Computed values

Q: What does r²SCAN give for a •N≡Ga2Al dangling bond with the N replaced by Se, near the interface of Si3N4 on polar-face Al0.25Ga0.75N (1.1 Å into the Al0.25Ga0.75N from interface 2, the N face, (000-1), of Al0.25Ga0.75N against Si3N4) (remark: one site in one model; shallow levels aren't counted)?
A: The stable charge state q for EF anywhere in the Al0.25Ga0.75N band gap is 0.00 e.

Q: What does TASK give for a •N≡Al2Ga dangling bond with the N replaced by S, near the interface of SiO2 on polar-face Al0.25Ga0.75N (1.0 Å into the Al0.25Ga0.75N from interface 2, the N face, (000-1), of Al0.25Ga0.75N against SiO2) (remark: one site in one model; shallow levels aren't counted)?
A: The stable charge state q for EF anywhere in the Al0.25Ga0.75N band gap is 0.00 e.